| Crystal | Space group | Case | Method | Remark | Result |
|---|---|---|---|---|---|
| tetragonal AgCu3Rh2 | P4/mmm | - | GGA-PBEsol | - | transverse speed of sound in a polycrystal 2.270 km/s; elastic Debye temperature 323.4 K |
| monoclinic AgF2Na | P21/m | under uniaxial strain of -1% in the [100] direction | r²SCAN | - | calculated band gap 1.24 eV |
| trigonal Hg4OTe3 | P3m1 | - | MACE-MPA-0 (machine-learned potential) | without LO-TO splitting | top optical phonon 431 cm⁻¹ |
| ScInO3 | R-3 | - | GGA-PBEsol | - | elastic constant C33 233.9 GPa; elastic constant C44 72.15 GPa; Poisson's ratio (Hill average) 0.320; longitudinal speed of sound in a polycrystal 6.927 km/s; transverse speed of sound in a polycrystal 3.564 km/s; elastic Debye temperature 517.2 K |
| orthorhombic N4NbTi3 | Pmmm | - | HSE | - | density of states within about 0.2 eV of the Fermi level 0.339 states/eV per atom |
| cubic V3Zr | Fm-3m | same cell size and shape as TiV3 | r²SCAN | - | lowest optical phonon at the zone centre (negative if imaginary) 159.0 cm⁻¹ |
| cubic AlAu4Sc | F-43m | - | r²SCAN | - | lowest optical phonon at the zone centre (negative if imaginary) -67.49 cm⁻¹ |
| orthorhombic Al3Ni2 | Cmmm | - | GGA-PBEsol | - | lowest optical phonon at the zone centre (negative if imaginary) 134.4 cm⁻¹ |